Simulation summary

* gas-phase negative ion formation via e⁻ + TeH(NiPr2) → Te(NiPr2)⁻ + H: PBE0-D3(BJ)//ωB97X-D3(BJ) (remark: not checked against measurements) thermochemical threshold at 0 K 0.92 eV
* bare wurtzite ZnO(10-10), C atom (in C4H10AlO; bonded to H, O and 2 C) of the adsorbed product of the step AlMe2(OiPr) → AlMe(OiPr)* + Me*, coverage 0.75 per nm²: r2SCAN+rVV10 (remark: the product may have lower forms) d_C-H 1.10 Å, d_C-O 1.45 Å, shortest C–C bond 1.51 Å, longest C-C bond distance 1.52 Å, z − z(top heavy atom of the adsorbate-free surface) 2.8 Å
* V2AlC (vanadium aluminum carbide) [P6_3/mmc], gallium substitutional on aluminum: PBEsol on r2SCAN geometries (remark: not checked against measurements) heat of solution of gallium (references: bulk Ga and bulk Al) -0.07 eV
* amorphous phase of In-Ga-Zn-O with 2:1:1 cation stoichiometry, O atom (neighbours Zn at 2.03 Å (which has 5 O), In at 2.08 Å (6 O), Zn at 2.08 Å (4 O), In at 2.10 Å (4 O); 3.17 Å from the defect) at an O vacancy holding one H (charge -1; as H on metal; the missing O was bonded to 1 In, 1 Ga and 1 Zn; nearest metals Ga at 1.5 Å, In at 1.9 Å, Zn at 2.4 Å, Ga at 3.4 Å and Ga at 3.6 Å): HSE06 ΔSCF on r2SCAN geometries (remark: not checked against measurements; a learned potential made the glass; it may ionize in a larger cell; metals trap two of the electrons, and in HSE06 such forms are almost never as stable as charge +1; without the cell's charged background, about 0.2 eV higher per unit of positive charge) XPS chemical shift ΔE_b of the O 1s level relative to its mean in the defect-free film 0.19 eV
* Co substituting for Al at the Σ9 (221)[1-10] symmetric tilt grain boundary in CsCl-type NiAl, 1.35 solute atoms per nm²: GGA-PBEsol (remark: a lower structure may exist) cobalt solute magnetic moment 1.21 μ_B
* SiC (silicon carbide) [P6_3mc], interstitial carbon at an a-type threading edge dislocation (TED), 4H form, slip vector 1/3⟨11-20⟩ on (1-100), line sense along [0001], best core structure found by energy, defect repeat distance along the line 10.1 Å: HSE06 on r2SCAN geometries (remark: not checked against measurements) stable q (core site, E_F − E_V = E_g/2) 0.00 e, stable q (bulk site, E_F − E_V = E_g/2) 0.00 e, core-site defect level (+1/0) above bulk E_v 1.11 eV, +2/+1 charge-state transition energy in the bulk crystal, away from the dislocation, referenced to the bulk valence band edge 0.97 eV, +1/0 charge-state transition energy in the bulk crystal, away from the dislocation, referenced to the bulk valence band edge 1.51 eV, 0/-1 charge-state transition energy in the bulk crystal, away from the dislocation, referenced to the bulk valence band edge 2.58 eV
* amorphous Ga-Zn oxide (Ga:Zn = 5:1), O atom (bonded to 3 Ga; 3.41 Å from the defect) at an O vacancy (charge 0; the missing O was bonded to 3 Ga; nearest metals Ga at 1.5 Å, Ga at 1.6 Å, Ga at 2.8 Å, Ga at 3.1 Å and Ga at 3.7 Å): LAK on r2SCAN geometries (remark: such values missed their lab check; a learned potential made the glass) ¹⁷O QCC (C_Q) 4.31 MHz
* pristine (0001) facet of α-phase Al2O3, Cl atom (bonded to Nb, and to Al of the surface; one of 3 alike) of intact adsorbed NbCl5, at a coverage of 0.73/nm²: PBEsol ΔSCF on r2SCAN+rVV10 geometries (remark: its lab check passed, but had no case like this; at best metastable, as a reacted form is lower) Cl 2p3/2 BE (vs. E_vac of the adsorbate-free surface, one-point calibration to experiment) 204.64 eV